{"formula": "Li4Ni3O16Sb2Sn3", "sg": "No. 8", "xc": "r²SCAN+U", "mean atomic volume [A^3/atom]": 11.0}
{"formula": "LuAlO3", "sg": "Pnma", "xc": "r²SCAN+D4", "enthalpy of formation [eV atom⁻¹]": -3.67}
{"formula": "Cu2Au3", "sg": "I4/mmm", "xc": "DFT (r2SCAN)", "enthalpy of formation [eV atom⁻¹]": -0.05}
{"formula": "AsOsSe", "sg": "No. 14", "case": "start: r²SCAN", "xc": "G0W0@r²SCAN", "smallest direct energy gap from single-shot GW with r²SCAN orbitals and eigenvalues [eV]": 1.56, "energy of the minimum direct gap above Eg in r²SCAN-based G₀W₀ [eV]": 0.23}